Calculations on trigonal Bi2CoO6 (P-31m) with r2SCAN+U yield a net spin moment of 0.0 Bohr magnetons per atom. With r²SCAN, we obtain for L21 HoAg2In (remark: 4f moments left out) a net spin moment of 0.0 Bohr magnetons per atom. With r2SCAN+rVV10, we obtain for cubic RbF (rubidium fluoride) (Pm-3m) a net spin moment of 0.0 Bohr magnetons per atom. With GGA-PBE, we obtain for trigonal MgCuAlAs2 (P3m1) a net spin moment of 0.0 Bohr magnetons per atom. With r²SCAN, we obtain for La2YBC3 (P4/mmm) a net spin moment of 0.0 Bohr magnetons per atom. Calculations on orthorhombic PaMn2P2 (Pnma) with r²SCAN yield a net spin moment of 0.0 Bohr magnetons per atom. Calculations on orthorhombic BaWO3Br2 (Imm2) with r2SCAN+rVV10 yield a net spin moment of 0.0 Bohr magnetons per atom. Calculations on thorutite (thorium titanate) with GGA-PBE yield a net spin moment of 0.0 Bohr magnetons per atom. Calculations on MoO2Cl2 (Fmm2) with GGA-PBE yield a net spin moment of 0.0 Bohr magnetons per atom. Calculations on orthorhombic ThNbN3 (Pnma) with GGA-PBE yield a net spin moment of 0.0 Bohr magnetons per atom. With r²SCAN, we obtain for orthorhombic LuFeGa (Ama2) a net spin moment of 0.0 Bohr magnetons per atom. Calculations on tetragonal TlLaTe4 (P4/nbm) with r2SCAN+rVV10 yield a net spin moment of 0.0 Bohr magnetons per atom. With r2SCAN+rVV10, we obtain for triclinic PtTe2I6 (P-1) a net spin moment of 0.0 Bohr magnetons per atom. With r2SCAN+rVV10, we obtain for rhombohedral Cs2In3Br9 (R3m) a net spin moment of 0.0 Bohr magnetons per atom. Calculations on orthorhombic LiBO2 (lithium metaborate) (Cmc2_1) with r2SCAN+rVV10 yield a net spin moment of 0.0 Bohr magnetons per atom. With GGA-PBE, we obtain for tetragonal BaCrI4 (I4_1md) a net spin moment of 0.7 Bohr magnetons per atom. With r2SCAN+rVV10, we obtain for monoclinic Nd2HgO4 (C2/m) (remark: 4f moments left out) a net spin moment of 0.0 Bohr magnetons per atom. Calculations on orthorhombic HgIBr (mercury(II) bromide iodide) (P2_12_12_1) with r²SCAN yield a net spin moment of 0.0 Bohr magnetons per atom. With r2SCAN+D4, we obtain for trigonal Zr2TiSe2S4 (P-3m1) a net spin moment of 0.0 Bohr magnetons per atom. Calculations on orthorhombic HfCrGe (Pnma) with GGA-PBE yield a net spin moment of 0.0 Bohr magnetons per atom. Calculations on SrCrSiO4 (C2/c) with r²SCAN yield a net spin moment of 0.0 Bohr magnetons per atom. With r2SCANh, we obtain for monoclinic Be4In5Ir3S16 (P2_1/c) a net spin moment of 0.0 Bohr magnetons per atom. With r²SCAN, we obtain for orthorhombic VIBr (Pna2_1) a net spin moment of 1.0 Bohr magnetons per atom. With GGA-PBE, we obtain for hexagonal ErPtAl (P-62m) (remark: 4f moments left out) a net spin moment of 0.0 Bohr magnetons per atom. Calculations on CoNiAl2 (P4/mmm) with r²SCAN yield a net spin moment of 0.3 Bohr magnetons per atom. With r²SCAN, we obtain for tetragonal BaAgSn3 (I4mm) a net spin moment of 0.0 Bohr magnetons per atom. Calculations on orthorhombic WICl3 (Immm) with HSEsol yield a net spin moment of 0.0 Bohr magnetons per atom. Calculations on tetragonal Ta2Os4IrPt (I4/mmm) with GGA-PBE yield a net spin moment of 0.0 Bohr magnetons per atom. Calculations on chalcopyrite copper gallium disulfide with HSEsol yield a net spin moment of 0.0 Bohr magnetons per atom. Calculations on Li2BeF4 (Cm) with r²SCAN yield a net spin moment of 0.0 Bohr magnetons per atom. Calculations on cubic UTa3 (Fm-3m) with r²SCAN yield a net spin moment of 0.0 Bohr magnetons per atom. With GGA-PBE, we obtain for tetragonal CsRhSb (P4/nmm) a net spin moment of 0.0 Bohr magnetons per atom.